DFT results

compound	symmetry	system	functional	result	experimental value
Li3CeSb2	P-3m1	+3.6% shear strain between [11-20] and [1-100]	B1WC	calculated band gap 0.49 eV	-
MnCo2Tl3	P4/mmm	-	DFT (PBEsol)	bulk modulus 93 GPa	-
Ti5Al3	Cmmm	-	PET-OMAD-S (machine-learned potential)	lowest optical phonon at the zone centre (negative if imaginary) 122.9 cm⁻¹	-
MgZn5Se6	R3	-	MACE-MPA-0 (machine-learned potential)	elastic constant C44 19.41 GPa; Poisson's ratio (Hill average) 0.316; longitudinal speed of sound in a polycrystal 4.249 km/s; transverse speed of sound in a polycrystal 2.202 km/s; elastic Debye temperature 253.2 K	-
Cr2S3	R-3c	-	hybrid DFT (HSE06)	calculated band gap 0.95 eV	Cr2S3 (phase not stated): band gap 0.9 eV
Cs2SnCl2At2	I4/mmm	-	TASK	hole mass (harmonic mean over directions) 0.386 m_e	-
orthorhombic intermetallic TaRh₃Co₃Al	Amm2	-	MACE-MPA-0 (machine-learned potential)	bulk modulus 213 GPa	-
cubic intermetallic FeRu₇	Fm3̄m	same cell size and shape as TiRu₇	rSCAN	density of states within about 0.2 eV of the Fermi level 1.001 states/eV per atom; spin polarisation near the Fermi level -0.13 %; largest spin moment on one atom 2.826 μB	-